Calculated properties

[PET-MAD-S 1.6+D3(BJ) (machine-learned potential)] Be2PI [R3m], nanosheet, 1 layer thick: cleaving energy = 0.31 J/m²
[rVV10] GeBiSbTe4 [R3m]: volume per atom = 33.4 Å^3/atom
[LDA] MoSi2C3 [P3m1], neutral Si-site vacancy (V(Si)) (site 4 of 4), 48 atoms/cell: average DOS within approximately ±0.4 eV of the Fermi level = 0.315 states/eV per atom
[PET-OMAD-S (machine-learned potential)] Bi2Sb2Te3S3 [Cm] (remark: doubtful: it includes the strain energy of another functional's geometry): formation energy from the elements = -0.21 eV atom⁻¹
[PBEsol] vacancy-ordered double perovskite Cs2SnCl6 [Fm-3m], neutral Cl vacancy, 36-atom cell: calculated largest energy gap near the Fermi level = 1.732 eV, calculated energy separation between the highest filled and lowest empty states = 0.224 eV; vs measured: undoped Cs2SnCl6 (vacancy-ordered double perovskite, Fm-3m): band gap 3.9 eV
[PET-OMat-S (machine-learned potential)] Pb3C2Ge [P3m1], (11-20) surface, 6.0 Å film: E_surf = -0.22 J/m²
[PBEsol] Ge3Si3N8 [Pm], Ce-for-Si substitution (Ce(Si)) (site 2 of 3), 1 out of 6: length of lattice vector a = 8.083 Å, unit-cell parameter b = 3.067 Å, c lattice constant = 7.965 Å, average nearest-neighbor distance at the 4-coordinate dopant site = 2.110 Å, relative variation of the volume per atom = 6.880 %
[PBE] In5Ga3Al2As10 [Pm]: mean In–neighbor distance (4 nearest neighbors) = 2.654 Å, mean Ga–neighbor distance (4 nearest neighbors) = 2.512 Å
[HSE06@PBE] CsPbI2Br [P4/mmm]: calculated band gap = 1.67 eV
[PBEsol] Ba3ZnP2S [P4/mmm], (110) surface, 16.5 Å film (remark: doubtful: it includes the strain energy of another functional's geometry): E_surf = 0.45 J/m²
[LDA] Al2Ga3As5 [Cm], Ge-for-Al substitution (Ge(Al)) (site 2 of 2), 1 out of 6 (remark: doubtful): substitutional energy = 1.64 eV
[PBE+D3(BJ)] In2SeS [Cm]: calculated band gap = 0.51 eV
[PBE] GaAl4N5 [C2/m]: length of lattice vector a = 9.644 Å, unit-cell parameter b = 2.907 Å, c lattice constant = 7.125 Å, D_calc = 4.731 g cm⁻³, average nearest-neighbour interatomic distance = 2.035 Å, β angle of the conventional unit cell = 119.5 degrees
[MEAM (force field)] Fe4Co [I4/mmm]: volume per atom = 11.7 Å^3/atom
[r2SCAN] In3Al2GaN6 [P31m]: empirically predicted hardness HV = 11.91 GPa, longitudinal sound speed in the polycrystalline material = 6.809 km/s, transverse acoustic velocity vT in polycrystalline form = 3.676 km/s, θD^el = 518.3 K
[PBEsol+D3] Zn3P2 (trizinc diphosphide) [Ia-3] (remark: doubtful: it includes the strain energy of another functional's geometry): formation energy from the elements = 0.00 eV atom⁻¹; vs measured: Zn3P2 (P42/nmc): formation enthalpy -159 kJ/mol, or -0.3296 eV/atom (298 K, relative to white phosphorus)
[LDA] Pd2Te2SeS [P3m1], I substituting for Se (site 2 of 2), 1 in 6: average DOS within approximately ±0.4 eV of the Fermi level = 0.481 states/eV per atom
[PBEsol] PtNiSi2 [Pmc21], (010) surface, 17.6 Å film: average DOS within approximately ±0.2 eV of the Fermi level = 0.442 states/eV per atom
[RPBE] HfSeTe, neutral Te on the Se site (Te(Se)) in a sheet, pure-element reservoirs, 36-atom supercell (remark: doubtful: it includes the strain energy of another functional's geometry): E_f = 0.87 eV
[r2SCAN] WMo4 [I4/m], (110) surface, 9.9 Å film: WF = 3.84 eV
[PBEsol] 2H-WSe2 [P63/mmc], Ta substituting for W, under +0.8% of biaxial strain in the (0001) plane, 12.5% Ta: calculated largest energy gap near the Fermi level = 0.702 eV, calculated energy separation between the highest filled and lowest empty states = 0.000 eV; vs measured: undoped WSe2 (2H, P63/mmc): band gap 1.2 eV (bulk, indirect)
[PBEsol] HfZrN2 [P-6m2], (11-20) surface, 4.7 Å film: average DOS within approximately ±0.2 eV of the Fermi level = 0.658 states/eV per atom
[SevenNet-0 (machine-learned potential)] (100) η2-AlCu surface, thickness t = 8.9 Å: E_surf = 1.07 J/m²
[MACE-MPA-0+D3(BJ) (machine-learned potential)] LaOBiS2 [P4/nmm], nanosheet, 2-layer stack: cleaving energy = 0.80 J/m²